## Cs2ThBr2I4 (C2/m)
PET-MAD-S 1.6 (machine-learned potential) results
formation energy: -1.97 eV atom⁻¹

## YIn2BiSeS3 (Pm)
PET-OMAD-S (machine-learned potential) results
formation energy: -0.88 eV atom⁻¹

## NbGaF6 (P312)
WC results
remark: doubtful: it includes the strain energy of another functional's geometry
formation energy: -2.75 eV atom⁻¹

## LiFeO3 (R-3)
HSE06 results
formation energy: -1.30 eV atom⁻¹

## Y2NBi (P4/nmm)
LDA results
remark: doubtful: it includes the strain energy of another functional's geometry
formation energy: -1.50 eV atom⁻¹

## Ba2AuCu2 (R-3m)
PET-MAD-S 1.6 (machine-learned potential) results
formation energy: -0.21 eV atom⁻¹

## InGa2Al3P6 (P3m1)
PET-OMAD-S (machine-learned potential) results
formation energy: -0.43 eV atom⁻¹

## SbSI (antimony sulfoiodide) (C2/m)
HSE06+D3(BJ) results
formation energy: -0.57 eV atom⁻¹
measured: SbSI (phase not stated): formation enthalpy = -25.4 kcal/mol (vapour pressure measurement)

## BaCd2PtSi (I4mm)
HSE06 results
formation energy: -0.52 eV atom⁻¹

## HgS (mercury sulfide) (P42/mnm)
HSE06 results
formation energy: -0.23 eV atom⁻¹
measured: HgS (α (cinnabar), P3121): formation enthalpy = -58.2 kJ/mol (298 K)

## In2Ga4AsP3Sb2 (C2)
PBEsol results
formation energy: -0.19 eV atom⁻¹

## TiSi3C4 (P3m1)
LDA results
formation energy: -0.16 eV atom⁻¹

## Sn2GeSi5 (Pmm2)
mBEEF results
formation energy: 0.11 eV atom⁻¹

## Pb3CdSTe3 (Amm2)
PBEsol results
formation energy: -0.37 eV atom⁻¹

## Cs2Na2ZrS3Se (P1)
r2SCAN results
formation energy: -1.57 eV atom⁻¹

## Hf4N (Pm-3m)
LDA results
formation energy: -0.90 eV atom⁻¹

## YCoSi (P4/nmm)
LDA results
remark: doubtful: it includes the strain energy of another functional's geometry
formation energy: -0.85 eV atom⁻¹

## AuLaO2 (P63/mmc)
MACE-MPA-0 (machine-learned potential) results
formation energy: -1.92 eV atom⁻¹

## defect stannite zinc indium selenide (I-42m)
r2SCAN results
formation energy: -0.76 eV atom⁻¹

## AgAuSn (I4mm)
r2SCAN results
formation energy: -0.01 eV atom⁻¹

## VIrGa (P-62m)
PBEsol results
formation energy: -0.49 eV atom⁻¹

## La2RuPtSi6 (Amm2)
HSE06 results
formation energy: -0.89 eV atom⁻¹

## InGa3Al2N6 (C222)
PBEsol+D3(BJ) results
remark: doubtful: it includes the strain energy of another functional's geometry
formation energy: -0.98 eV atom⁻¹

## cubic perovskite BaNbO3 (Pm-3m)
AM05 results
formation energy: -2.97 eV atom⁻¹

## Hf3Te (Pm-3m)
MS0 results
formation energy: -0.23 eV atom⁻¹

## Sc3InBN5 (Imm2)
LDA results
remark: doubtful: it includes the strain energy of another functional's geometry
formation energy: -1.05 eV atom⁻¹

## Sc4PtIr3 (I4/mmm)
PET-OMat-S (machine-learned potential) results
formation energy: -1.06 eV atom⁻¹

## Mg3Pt2Cu (Cmmm)
vdW-DF-cx results
formation energy: -0.56 eV atom⁻¹

## VGeSb (I4mm)
PBEsol results
formation energy: -0.07 eV atom⁻¹

## Na2PbHgCl6 (R3)
vdW-DF2 results
formation energy: -1.46 eV atom⁻¹

## MgScNO (P4/mmm)
RPA@r²SCAN results
formation energy: -2.50 eV atom⁻¹

## Ag2LuGaSe2Te2 (C2)
HSE06 results
formation energy: -0.75 eV atom⁻¹